Simulation summary

bare a-InGaZnO4 surface, surface In atom (bonded to 3 O, and to C of the adsorbate; 0.5 Å below the adsorbate-free surface's top heavy atom) beside reacted ZnMe2 (split into CH3Zn (on O) and CH3 (on In)), coverage 0.86 × 10¹⁴ cm⁻² by PBEsol ΔSCF on r²SCAN+rVV10 geometries (remark: its lab check passed, but had no case like this; one small patch, and a learned potential made the glass; other products may be lower) -> In 3d5/2 binding energy shift relative to the substrate peak -0.02 eV